At the optB86b-vdW level, ThH2Br2 [P-3m1] shows a density of 6.75 g/cc and an energy above the convex hull of competing phases of -55 meV per atom. At the DFT (r2SCAN) level, Rb2Hf2SnO7 [P-1] shows a density of 6.06 g/cc, an energy above the convex hull of competing phases of 60 meV per atom and an E_coh of 5.85 eV atom⁻¹. At the DFT (r2SCAN) level, Li2OsSi [F-43m] shows a density of 7.98 g/cc, an E_coh of 4.19 eV atom⁻¹ and a Fermi-level density of states of 0.29 per eV per atom. According to r2SCAN+rVV10, CaLa3ON3 [R3m] has a density of 6.11 g/cc, an energy above the convex hull of competing phases of 46 meV per atom and an E_coh of 5.99 eV atom⁻¹. According to DFT (r2SCAN), Ti2Fe3Sb2 [R3m] has a density of 7.89 g/cc, an energy above the convex hull of competing phases of 101 meV per atom, an E_coh of 4.29 eV atom⁻¹ and a Fermi-level density of states of 0.20 per eV per atom. According to DFT (r2SCAN), YbCuAs [P63/mmc] has a density of 9.06 g/cc, an energy above the convex hull of competing phases of -17 meV per atom, an E_coh of 3.89 eV atom⁻¹ and a Fermi-level density of states of 0.29 per eV per atom. Experimentally, BN (P63/mmc) has a density of 2.25 g/cm³ (hexagonal, theoretical). According to rev-vdW-DF2, h-BN has a density of 2.31 g/cc and an energy above the convex hull of competing phases of -1187 meV per atom. At the DFT (PBEsol) level, NaSrAu4 [P6/mmm] shows a density of 11.21 g/cc and a Fermi-level density of states of 0.27 per eV per atom.